Task: estimate the r2SCAN shifted to the HSE06 gap with spin–orbit coupling result for BaAt₂·2H₂O in C2/c.
Answer: direct absorption onset at α = 1 μm⁻¹ 2.98 eV, theoretical absorption onset energy minus bandgap 0.15 eV, direct absorption onset at α = 10 μm⁻¹ 4.03 eV, direct contribution to the absorption coefficient at 589 nm 0.00 per μm and ideal solar cell efficiency for a 0.5 μm thick absorber with direct absorption only 4.8 %

Task: estimate the r2SCAN+rVV10 shifted to the HSE06 gap result for CeCmBr6 in Amm2.
Answer: direct absorption onset at α = 1 μm⁻¹ 5.37 eV, theoretical absorption onset energy minus bandgap 1.56 eV, direct absorption onset at α = 10 μm⁻¹ 6.31 eV, direct contribution to the absorption coefficient at 589 nm 0.00 per μm and ideal solar cell efficiency for a 0.5 μm thick absorber with direct absorption only 0.0 %

Task: estimate the r2SCAN shifted to the HSE06 gap result for ZrHf₂GeO₈ in I4̄2m.
Answer: direct absorption onset at α = 1 μm⁻¹ 6.11 eV, theoretical absorption onset energy minus bandgap 0.10 eV, direct absorption onset at α = 10 μm⁻¹ 6.51 eV, direct contribution to the absorption coefficient at 589 nm 0.00 per μm and ideal solar cell efficiency for a 0.5 μm thick absorber with direct absorption only 0.0 %

Q: What does r2SCAN+rVV10 shifted to the HSE06 gap give for Ba2HgO2Br2 in C2/m?
A: The direct absorption onset at α = 1 μm⁻¹ is 5.22 eV, the theoretical absorption onset energy minus bandgap is 0.24 eV, the direct absorption onset at α = 10 μm⁻¹ is 5.59 eV, the direct contribution to the absorption coefficient at 589 nm is 0.00 per μm and the ideal solar cell efficiency for a 0.5 μm thick absorber with direct absorption only is 0.0 %.

Task: estimate the r2SCAN+U shifted to the HSE06 gap result for Mg2CoWO6 in R3.
Answer: direct absorption onset at α = 1 μm⁻¹ 3.69 eV, theoretical absorption onset energy minus bandgap 0.16 eV, direct absorption onset at α = 10 μm⁻¹ 3.96 eV, direct contribution to the absorption coefficient at 589 nm 0.00 per μm and ideal solar cell efficiency for a 0.5 μm thick absorber with direct absorption only 0.7 %

Q: What does r2SCAN+rVV10 shifted to the HSE06 gap give for InZnKCl₄ in P2₁/m?
A: The direct absorption onset at α = 1 μm⁻¹ is 4.72 eV, the theoretical absorption onset energy minus bandgap is 0.30 eV, the direct absorption onset at α = 10 μm⁻¹ is 4.79 eV, the direct contribution to the absorption coefficient at 589 nm is 0.00 per μm and the ideal solar cell efficiency for a 0.5 μm thick absorber with direct absorption only is 0.0 %.

Q: What does r2SCAN shifted to the HSE06 gap give for Na2BiPaO6 in R3?
A: The direct absorption onset at α = 1 μm⁻¹ is 3.61 eV, the theoretical absorption onset energy minus bandgap is 0.46 eV, the direct absorption onset at α = 10 μm⁻¹ is 3.67 eV, the direct contribution to the absorption coefficient at 589 nm is 0.00 per μm and the ideal solar cell efficiency for a 0.5 μm thick absorber with direct absorption only is 0.7 %.

Q: What does r2SCAN+rVV10 shifted to the HSE06 gap give for ErKRb₂Cl₆ in P2₁/c (remark: 4f levels left out)?
A: The direct absorption onset at α = 1 μm⁻¹ is 6.99 eV, the theoretical absorption onset energy minus bandgap is 0.08 eV, the direct absorption onset at α = 10 μm⁻¹ is 7.09 eV, the direct contribution to the absorption coefficient at 589 nm is 0.00 per μm and the ideal solar cell efficiency for a 0.5 μm thick absorber with direct absorption only is 0.0 %.

Task: estimate the r2SCAN+rVV10 shifted to the HSE06 gap result for C₁₅H₁₂BF₄N₃O in P1̄.
Answer: direct absorption onset at α = 1 μm⁻¹ 2.80 eV, theoretical absorption onset energy minus bandgap 0.07 eV, direct absorption onset at α = 10 μm⁻¹ 3.00 eV, direct contribution to the absorption coefficient at 589 nm 0.00 per μm and ideal solar cell efficiency for a 0.5 μm thick absorber with direct absorption only 6.8 %

Task: estimate the r2SCAN shifted to the HSE06 gap result for K2NbO3F in I4mm.
Answer: direct absorption onset at α = 1 μm⁻¹ 3.97 eV, theoretical absorption onset energy minus bandgap 0.91 eV, direct absorption onset at α = 10 μm⁻¹ 4.87 eV, direct contribution to the absorption coefficient at 589 nm 0.00 per μm and ideal solar cell efficiency for a 0.5 μm thick absorber with direct absorption only 0.0 %

Q: What does r2SCAN+rVV10 shifted to the HSE06 gap give for C₅H₈NO₈PSr₂ in P1̄?
A: The direct absorption onset at α = 1 μm⁻¹ is 6.59 eV, the theoretical absorption onset energy minus bandgap is 0.73 eV, the direct absorption onset at α = 10 μm⁻¹ is 7.29 eV, the direct contribution to the absorption coefficient at 589 nm is 0.00 per μm and the ideal solar cell efficiency for a 0.5 μm thick absorber with direct absorption only is 0.0 %.

Q: What does r2SCAN shifted to the HSE06 gap give for GdMgB5O10 in P21/c?
A: The direct absorption onset at α = 1 μm⁻¹ is 7.84 eV, the theoretical absorption onset energy minus bandgap is 0.05 eV, the direct absorption onset at α = 10 μm⁻¹ is 9.97 eV, the direct contribution to the absorption coefficient at 589 nm is 0.00 per μm and the ideal solar cell efficiency for a 0.5 μm thick absorber with direct absorption only is 0.0 %.

Task: estimate the r2SCAN shifted to the HSE06 gap result for Al₈BeMg₃O₁₆ in P6₃mc.
Answer: direct absorption onset at α = 1 μm⁻¹ 7.37 eV, theoretical absorption onset energy minus bandgap 0.02 eV, direct absorption onset at α = 10 μm⁻¹ 7.87 eV, direct contribution to the absorption coefficient at 589 nm 0.00 per μm and ideal solar cell efficiency for a 0.5 μm thick absorber with direct absorption only 0.0 %

Q: What does r2SCAN+U shifted to the HSE06 gap give for Sr₂MnCO₃F₅ in P2₁/c?
A: The direct absorption onset at α = 1 μm⁻¹ is 3.48 eV, the theoretical absorption onset energy minus bandgap is 0.12 eV, the direct absorption onset at α = 10 μm⁻¹ is 4.38 eV, the direct contribution to the absorption coefficient at 589 nm is 0.00 per μm and the ideal solar cell efficiency for a 0.5 μm thick absorber with direct absorption only is 1.1 %.

Task: estimate the r2SCAN+rVV10 shifted to the HSE06 gap result for C₁₄H₁₂N₂NiO₂ in P2₁/c.
Answer: direct absorption onset at α = 1 μm⁻¹ 3.00 eV, theoretical absorption onset energy minus bandgap 0.03 eV, direct absorption onset at α = 10 μm⁻¹ 3.27 eV, direct contribution to the absorption coefficient at 589 nm 0.00 per μm and ideal solar cell efficiency for a 0.5 μm thick absorber with direct absorption only 4.1 %

Task: estimate the r2SCAN+U+rVV10 shifted to the HSE06 gap result for Tl2Cu2MnBr6 in C2/m.
Answer: direct absorption onset at α = 1 μm⁻¹ 3.44 eV, theoretical absorption onset energy minus bandgap 0.21 eV, direct absorption onset at α = 10 μm⁻¹ 3.91 eV, direct contribution to the absorption coefficient at 589 nm 0.00 per μm and ideal solar cell efficiency for a 0.5 μm thick absorber with direct absorption only 1.5 %

Q: What does r2SCAN shifted to the HSE06 gap give for Rb2PbIn2O6 in C2/m?
A: The direct absorption onset at α = 1 μm⁻¹ is 3.51 eV, the theoretical absorption onset energy minus bandgap is 0.44 eV, the direct absorption onset at α = 10 μm⁻¹ is 4.01 eV, the direct contribution to the absorption coefficient at 589 nm is 0.00 per μm and the ideal solar cell efficiency for a 0.5 μm thick absorber with direct absorption only is 1.3 %.

Q: What does r2SCAN+U shifted to the HSE06 gap give for CoZnSi₂O₆ in C2/c?
A: The direct absorption onset at α = 1 μm⁻¹ is 4.79 eV, the theoretical absorption onset energy minus bandgap is 0.20 eV, the direct absorption onset at α = 10 μm⁻¹ is 6.45 eV, the direct contribution to the absorption coefficient at 589 nm is 0.00 per μm and the ideal solar cell efficiency for a 0.5 μm thick absorber with direct absorption only is 0.0 %.

Q: What does r2SCAN+rVV10 shifted to the HSE06 gap give for LaPbNaBr₆ in P3̄1c?
A: The direct absorption onset at α = 1 μm⁻¹ is 4.57 eV, the theoretical absorption onset energy minus bandgap is 0.35 eV, the direct absorption onset at α = 10 μm⁻¹ is 4.78 eV, the direct contribution to the absorption coefficient at 589 nm is 0.00 per μm and the ideal solar cell efficiency for a 0.5 μm thick absorber with direct absorption only is 0.0 %.

Q: What does r2SCAN+rVV10 shifted to the HSE06 gap give for SnMgK₂Se₄ in I4̄2m?
A: The direct absorption onset at α = 1 μm⁻¹ is 3.01 eV, the theoretical absorption onset energy minus bandgap is 0.07 eV, the direct absorption onset at α = 10 μm⁻¹ is 3.33 eV, the direct contribution to the absorption coefficient at 589 nm is 0.00 per μm and the ideal solar cell efficiency for a 0.5 μm thick absorber with direct absorption only is 4.3 %.

Q: What does r2SCAN+U+rVV10 shifted to the HSE06 gap give for CoBe₂Br₆ in C2/c?
A: The direct absorption onset at α = 1 μm⁻¹ is 3.97 eV, the theoretical absorption onset energy minus bandgap is 0.01 eV, the direct absorption onset at α = 10 μm⁻¹ is 6.45 eV, the direct contribution to the absorption coefficient at 589 nm is 0.00 per μm and the ideal solar cell efficiency for a 0.5 μm thick absorber with direct absorption only is 0.0 %.

Q: What does r2SCAN+rVV10 shifted to the HSE06 gap give for ordered NaI₀.₈Br₀.₂ in I4/mmm?
A: The direct absorption onset at α = 1 μm⁻¹ is 4.81 eV, the theoretical absorption onset energy minus bandgap is 0.04 eV, the direct absorption onset at α = 10 μm⁻¹ is 5.80 eV, the direct contribution to the absorption coefficient at 589 nm is 0.00 per μm and the ideal solar cell efficiency for a 0.5 μm thick absorber with direct absorption only is 0.0 %.

Q: What does r2SCAN shifted to the HSE06 gap give for Li2ScReN4 in I212121?
A: The direct absorption onset at α = 1 μm⁻¹ is 3.43 eV, the theoretical absorption onset energy minus bandgap is 0.26 eV, the direct absorption onset at α = 10 μm⁻¹ is 3.77 eV, the direct contribution to the absorption coefficient at 589 nm is 0.00 per μm and the ideal solar cell efficiency for a 0.5 μm thick absorber with direct absorption only is 1.6 %.

Q: What does r2SCAN shifted to the HSE06 gap give for Sc₂Cu₂Ge₄O₁₃ in P2₁/m?
A: The direct absorption onset at α = 1 μm⁻¹ is 4.44 eV, the theoretical absorption onset energy minus bandgap is 0.01 eV, the direct absorption onset at α = 10 μm⁻¹ is 4.52 eV, the direct contribution to the absorption coefficient at 589 nm is 0.00 per μm and the ideal solar cell efficiency for a 0.5 μm thick absorber with direct absorption only is 0.0 %.